Calculated properties

| Formula | Space group | System | Theory | Theoretical widest gap near the Fermi level [eV] | Theoretical gap between filled and empty levels [eV] |
|---|---|---|---|---|---|
| Sn₄GeS₄Se₆ | P1, no. 1 | Al dopant on a Sn site (site 4 of 4), 1 in 8 | SCAN+rVV10 | 0.573 | 0.000 |